DFT results

At the PET-OMAD-S (machine-learned potential) level, Sc2InAl2N5 (R-3m) shows a bulk modulus of 213 GPa. According to r2SCAN, half-Heusler TiRhSb (F-43m) has a bulk modulus of 155 GPa.